Simulation summary

solution-phase equilibrium NH3 + [Mn(NH3)(H2O)6]²⁺ ⇌ [Mn(NH3)2(H2O)4]²⁺ + 2 H2O (solvent: water); ωB97M-V/SMD//B3LYP-D4 with no outer waters (remark: this method missed its lab check; the method's mean absolute error on like measurements is 8.1 log units); log10 of the association constant at 25 °C 7.7; ΔrG° at 25 °C -43.8 kJ mol⁻¹
aqueous-phase ligand exchange [Cu(H2O)6]²⁺ + NO3⁻ → [Cu(NO3)(H2O)5]⁺ + H2O, ligand, in any protonation state: nitrate; r²SCAN-D4/SMD//B3LYP-D4 with no outer waters (remark: the same calculation in ωB97M-V/SMD missed its lab check; the method's mean absolute error on like measurements is 8.8 log units); log10 of the association constant at 25 °C 3.8
reaction of [Ru(NH3)3(H2O)3]²⁺ with NH3 in water to give [Ru(NH3)4(H2O)2]²⁺ and H2O; PBE0-D3(BJ)/SMD//B3LYP-D4 with 12 explicit outer waters (remark: the same calculation in ωB97M-V/SMD missed its lab check; the method's mean absolute error on like measurements is 2.2 log units); log10 of the association constant at 25 °C 5.0
binding of Cl⁻ to [AgCl(H2O)3] in water to give [AgCl2]⁻ and 3 H2O; PBE0-D3(BJ)/SMD//B3LYP-D4 with 12 explicit outer waters (remark: the same calculation in ωB97M-V/SMD missed its lab check; the method's mean absolute error on like measurements is 2.2 log units); log10 of the association constant at 25 °C 3.6
the aqueous equilibrium [Cd(NO3)(H2O)5]⁺ + NO3⁻ ⇌ [Cd(NO3)2(H2O)4] + H2O, ligand, in any protonation state: nitrate; PBE0-D3(BJ)/SMD//B3LYP-D4 with 12 explicit outer waters (remark: the same calculation in ωB97M-V/SMD missed its lab check; the method's mean absolute error on like measurements is 2.2 log units); log10 of the association constant at 25 °C 1.7
the aqueous equilibrium [YF3(H2O)4] + F⁻ ⇌ [YF4(H2O)3]⁻ + H2O; ωB97M-V/SMD//B3LYP-D4 with no outer waters (remark: this method missed its lab check; the method's mean absolute error on like measurements is 8.1 log units); log10 of the association constant at 25 °C 11.1; ΔrG° at 25 °C -63.1 kJ mol⁻¹
stepwise complex formation [RhCl4(H2O)2]⁻ + Cl⁻ ⇌ [RhCl5(H2O)]²⁻ + H2O in water; LC-ωPBE-D3(BJ)/SMD//B3LYP-D4 with no outer waters (remark: the same calculation in ωB97M-V/SMD missed its lab check; the method's mean absolute error on like measurements is 8.8 log units); log10 of the association constant at 25 °C 2.8
the aqueous equilibrium [Sc(H2O)7]³⁺ + F⁻ ⇌ [ScF(H2O)5]²⁺ + 2 H2O; ωB97M-V/C-PCM//B3LYP-D4 with no outer waters (remark: the same calculation in ωB97M-V/SMD missed its lab check); log10 of the association constant at 25 °C 31.0